Formula & Space group & Theory & Remark & Formation energy per atom [eV atom⁻¹] \\
\hline
Al$_{2}$B$_{2}$SbAs$_{3}$ & #8 & r2SCAN+D4 & doubtful: it includes the strain energy of another functional's geometry & 0.00 \\
Ba$_{10}$LaMg & #139 & DFT (r2SCAN) & - & 0.08 \\
Mg$_{2}$SiSn & #139 & SCAN+rVV10 & - & 0.02 \\
Zr$_{3}$TeSe$_{5}$ & #157 & GAM & doubtful: it includes the strain energy of another functional's geometry & -0.79 \\
VMo$_{2}$ & #139 & RPA@r2SCAN & - & -0.11 \\
Ba3ZnO4 & R-3c & DFT (r2SCAN) & - & -2.50 \\
Cs$_{2}$LaBiS$_{4}$ & #10 & hybrid DFT (HSE06) & - & -1.42 \\
Y$_{2}$InCu$_{3}$O$_{6}$ & #12 & DFT (LDA) & doubtful: it includes the strain energy of another functional's geometry & -2.14 \\
MgMnSe$_{2}$ & #8 & DFT (PBEsol) & not the ground state & -0.70 \\
SrBa$_{3}$S$_{4}$ & #123 & DFT (r2SCAN) & - & -2.42 \\
WNbS$_{2}$TeSe & #6 & rVV10 & - & -0.68 \\
Mg$_{2}$CdSe$_{3}$ & #9 & optPBE-vdW & - & -1.10 \\
PbMg$_{3}$Se$_{2}$Te$_{2}$ & #38 & DFT (LDA) & - & -0.78 \\
V5Ge & Cmmm & MACE-MPA-0 (machine-learned potential) & - & -0.18 \\
Sc3As2 & R-3m & vdW-DF3-opt2 & - & -1.02 \\
Ti2V3Mn & R-3m & MACE-MPA-0 (machine-learned potential) & - & -0.13 \\
Ca$_{2}$CdTeO$_{6}$ & #146 & SevenNet-l3i5+D3(BJ) (machine-learned potential) & - & -2.05 \\
ScPt$_{2}$Ag & #139 & rev-vdW-DF2 & - & -0.81 \\
RbSnP & #156 & LAK & - & -0.41 \\
Hf$_{2}$TaNbGe$_{2}$ & #115 & hybrid DFT (HSE06) & - & -0.70 \\
SnBrI$_{3}$ & #4 & rVV10 & - & -0.76 \\
Ca$_{2}$RhSi & #38 & RPA@r2SCAN & - & -0.50 \\
BaPdZnAl & #160 & hybrid DFT (HSE06) & - & -0.55 \\
Sc$_{2}$RuCo & #225 & hybrid DFT (HSE06) & doubtful: it includes the strain energy of another functional's geometry & -0.48 \\